Calculated properties

Q: What does r²SCAN give for tetragonal (P42/nmc) Hf0.5Zr0.5O2 with Y on 6.25% of the cation sites and Ta on 6.25% of the cation sites (clamped to the polar phase's (001) plane at 0% biaxial strain, in its own lowest orientation, one quasi-random Hf14Zr14Y2Ta2O64 cell) (remark: not checked against measurements; the tetragonal cell is distorted, and is tetragonal only on average)?
A: The mean optical permittivity is 4.85.

Task: estimate the LDA result for Y-doped tetragonal (P42/nmc) ZrO2 with Y on 12.5% of cation sites and compensating vacancies on 3.12% of O sites (clamped to the polar phase's (111) plane at 0% biaxial strain, in its own lowest orientation, one quasi-random Zr28Y4O62 cell) (remark: not checked against measurements).
Answer: mean optical permittivity 5.38

Task: estimate the LDA result for tetragonal (P42/nmc) ZrO2 with Sc on 6.25% of the cation sites, compensating vacancies on 1.56% of the O sites and uncompensated vacancies on 3.12% of the O sites (stress-free, one quasi-random Zr30Sc2O61 cell) (remark: not checked against measurements).
Answer: mean optical permittivity 6.16

Q: What does LDA give for Y-doped tetragonal (P42/nmc) Hf0.5Zr0.5O2 with Y on 6.25% of cation sites and compensating vacancies on 1.56% of O sites (clamped to the polar phase's (111) plane at +3% biaxial strain, in its own lowest orientation, one quasi-random Hf15Zr15Y2O63 cell) (remark: not checked against measurements; the tetragonal cell is distorted, and is tetragonal only on average)?
A: The mean optical permittivity is 5.21.

Q: What does GGA-PBEsol give for vacancy-compensated Be-doped HfO2 (monoclinic, P21/c) with 6.25% Be on cation sites and 3.12% vacancies on O sites (stress-free, one quasi-random Hf30Be2O62 cell) (remark: not checked against measurements)?
A: The mean optical permittivity is 4.76.

Task: estimate the r2SCAN+rVV10 result for tetragonal (P42/nmc) ZrO2 with Ti on 12.5% of the cation sites (clamped to the polar phase's (111) plane at 0% biaxial strain, in its own lowest orientation, one quasi-random Zr28Ti4O64 cell) (remark: not checked against measurements; the tetragonal cell is distorted, and is tetragonal only on average).
Answer: mean optical permittivity 5.21

Task: estimate the LDA result for monoclinic (P21/c) HfO2 with Gd on 3.12% of the cation sites, Sc on 3.12% of the cation sites and compensating vacancies on 1.56% of the O sites (stress-free, one quasi-random Hf30GdScO63 cell) (remark: not checked against measurements).
Answer: mean optical permittivity 4.94

Task: estimate the LDA result for tetragonal (P42/nmc) HfO2 with Sc on 6.25% of the cation sites, compensating vacancies on 1.56% of the O sites and uncompensated vacancies on 3.12% of the O sites (stress-free, one quasi-random Hf30Sc2O61 cell) (remark: not checked against measurements; the tetragonal cell is distorted, and is tetragonal only on average).
Answer: mean optical permittivity 5.60

Q: What does r2SCAN+rVV10 give for tetragonal (P42/nmc) Hf0.5Zr0.5O2 with Zn on 9.38% of the cation sites and compensating vacancies on 4.69% of the O sites (stress-free, one quasi-random Zr15Hf14Zn3O61 cell) (remark: not checked against measurements; the tetragonal cell is distorted, and is tetragonal only on average)?
A: The mean optical permittivity is 4.80.

Task: estimate the r²SCAN result for Y-doped tetragonal (P42/nmc) ZrO2 with Y on 6.25% of cation sites and compensating vacancies on 1.56% of O sites (clamped to the polar phase's (111) plane at -1% biaxial strain, in its own lowest orientation, one quasi-random Zr30Y2O63 cell) (remark: not checked against measurements).
Answer: mean optical permittivity 5.01

Q: What does r2SCAN+rVV10 give for Sc,F-codoped monoclinic ZrO2 (P21/c) with Sc on 6.25% of cation sites and F on 3.12% of anion sites (stress-free, one quasi-random Zr30Sc2O62F2 cell) (remark: not checked against measurements)?
A: The mean optical permittivity is 4.80.

Q: What does r²SCAN give for Ga-doped tetragonal (P42/nmc) Hf0.5Zr0.5O2 with Ga on 6.25% of cation sites and compensating vacancies on 1.56% of O sites (clamped to the polar phase's (001) plane at -1% biaxial strain, in its own lowest orientation, one quasi-random Hf15Zr15Ga2O63 cell) (remark: not checked against measurements; the tetragonal cell is distorted, and is tetragonal only on average)?
A: The mean optical permittivity is 4.82.

Q: What does LDA give for In-doped tetragonal (P42/nmc) HfO2 with In on 6.25% of cation sites and compensating vacancies on 1.56% of O sites (clamped to the polar phase's (001) plane at 0% biaxial strain, in its own lowest orientation, one quasi-random Hf30In2O63 cell) (remark: not checked against measurements; the tetragonal cell is distorted, and is tetragonal only on average)?
A: The mean optical permittivity is 5.12.

Q: What does GGA-PBEsol give for Ti-doped m-Hf0.5Zr0.5O2 (P21/c), 12.5 cat% Ti (stress-free, one quasi-random Hf14Zr14Ti4O64 cell) (remark: not checked against measurements)?
A: The mean optical permittivity is 5.40.

Task: estimate the r²SCAN result for Ni-doped tetragonal (P42/nmc) HfO2 with Ni on 3.12% of cation sites and compensating vacancies on 1.56% of O sites (stress-free, one quasi-random Hf31NiO63 cell) (remark: not checked against measurements; the tetragonal cell is distorted, and is tetragonal only on average; the cell is held, and may deform if free).
Answer: mean optical permittivity 4.71

Task: estimate the GGA-PBEsol result for t-phase ZrO2 (space group P42/nmc) with 6.25 cation% Ti (clamped to the polar phase's (001) plane at -3% biaxial strain, in its own lowest orientation, one quasi-random Zr30Ti2O64 cell) (remark: not checked against measurements).
Answer: mean optical permittivity 5.63

Task: estimate the GGA-PBEsol result for La,Si-codoped polar orthorhombic (Pca2_1) Hf0.5Zr0.5O2 with La on 6.25% and Si on 3.12% of the cation sites and compensating vacancies on 1.56% of the O sites (stress-free, one quasi-random Zr15Hf14La2SiO63 cell) (remark: not checked against measurements).
Answer: mean optical permittivity 5.20

Q: What does GGA-PBEsol give for Zn,W-codoped polar orthorhombic ZrO2 (Pca2₁) with 3.12% Zn and 3.12% W on the cation sites (stress-free, one quasi-random Zr30ZnWO64 cell) (remark: not checked against measurements)?
A: The mean optical permittivity is 5.59.

Q: What does GGA-PBEsol give for monoclinic (P21/c) Hf0.5Zr0.5O2 with Te on 12.5% of the cation sites (stress-free, one quasi-random Hf14Zr14Te4O64 cell) (remark: not checked against measurements)?
A: The mean optical permittivity is 5.44.

Task: estimate the r2SCAN+rVV10 result for Sc-doped tetragonal (P42/nmc) HfO2 with Sc on 6.25% of cation sites and compensating vacancies on 1.56% of O sites (clamped to the polar phase's (001) plane at -2% biaxial strain, in its own lowest orientation, one quasi-random Hf30Sc2O63 cell) (remark: not checked against measurements).
Answer: mean optical permittivity 4.77

Task: estimate the GGA-PBEsol result for Gd-doped tetragonal (P42/nmc) ZrO2 with Gd on 6.25% of cation sites and compensating vacancies on 1.56% of O sites (clamped to the polar phase's (001) plane at -2% biaxial strain, in its own lowest orientation, one quasi-random Zr30Gd2O63 cell) (remark: not checked against measurements).
Answer: mean optical permittivity 5.53

Q: What does LDA give for polar Pca2₁ HfO2 containing Sm on 18.8% of cation sites together with compensating O-site vacancies on 4.69% of O sites (stress-free, one quasi-random Hf26Sm6O61 cell) (remark: not checked against measurements; the polar phase is strongly distorted)?
A: The mean optical permittivity is 5.00.

Q: What does r2SCAN+rVV10 give for t-phase ZrO2 (space group P42/nmc) with 25 cation% Ce (stress-free, one quasi-random Zr24Ce8O64 cell) (remark: not checked against measurements)?
A: The mean optical permittivity is 5.60.

Task: estimate the HSE result for monoclinic (P21/c) HfO2 with Al on 6.25% of the cation sites and Nb on 6.25% of the cation sites (stress-free, one quasi-random Hf28Al2Nb2O64 cell) (remark: not checked against measurements).
Answer: mean optical permittivity 4.31